Task: estimate the DFT (r2SCAN) result for Ba$_{2}$BiSnO$_{6}$ in #225.
Answer: formation energy -2.20 eV per atom